Calculated properties

According to hybrid DFT (HSE06), AlIn₃P₃Sb [No. 6] has a formation energy per atom of -0.34 eV/atom.